Compound; Space group; System; Theory; E(ε) − E(0) [meV/atom]; Uniaxial stress (+ tensile, − compressive) [GPa]
InGaZnO4; R3m; -3% uniaxial strain along [0001]; PET-OMAD-S (machine-learned potential); 5.744; -5.139